| Crystal | System | Functional | Remark | Activation barrier (from the adsorbed state) [eV] | Transition-state energy (relative to the separated reactants) [eV] |
|---|---|---|---|---|---|
| a-SiO₂ slab with 4.1 surface OH per nm² | reaction O-H* + Ir(MeCp)(chd) → O-Ir(MeCp)(chd·H)* (Ir(MeCp)(chd) = (1,3-cyclohexadiene)(methylcyclopentadienyl)iridium), 1.45 nm² cell | optB88-vdW//r²SCAN+rVV10 | r2SCAN+rVV10 missed its lab check on barriers; one patch of a glass that a learned potential made; the saddle may be that of another motion; the slab has a lower form | 0.79 | -0.50 |
| Si(110) surface with each topmost Si atom capped by one hydrogen atom | reaction Si-H* + GeCl4 → Si-Cl* + GeHCl3, 1.25 nm² cell | r²SCAN+rVV10 | this method missed its lab check on barriers | 1.75 | 1.44 |
| hydroxylated monoclinic HfO2(-111), with 2.3 terminal OH and 2.3 bridging OH per nm² | reaction O-H* + HfCp(NMe2)3 → O-Hf(C5H5)(NMe2)2* + HNMe2 (HfCp(NMe2)3 = (cyclopentadienyl)tris(dimethylamido)hafnium), 1.31 nm² cell | HSE06-D3(BJ)//r²SCAN+rVV10 | r2SCAN+rVV10 missed its lab check on barriers; a lower path may exist | 0.23 | -1.41 |
| TiN(111) terminated by a full O overlayer where the next N plane would sit, with one H per three O | reaction Ru(C6H6)(chd) → Ru(C6H6)* + chd (Ru(C6H6)(chd) = (benzene)(1,3-cyclohexadiene)ruthenium), 0.93 nm² cell | optB88-vdW//r²SCAN+rVV10 | r2SCAN+rVV10 missed its lab check on barriers; crowded by its periodic images; its electronic state is in doubt | 2.56 | 1.51 |